Rb4Np3PuS8 (space group R-3m); r2SCAN+rVV10; E_form: -1.9 eV per atom
Nb4Ru4Ir (space group I4/mmm); r²SCAN; E_form: -0.3 eV per atom
AgPbSbS3 (space group P21/c); r²SCAN; E_form: -0.4 eV per atom
Sr2NiAgAs2 (space group P-6m2); r²SCAN; E_form: -0.8 eV per atom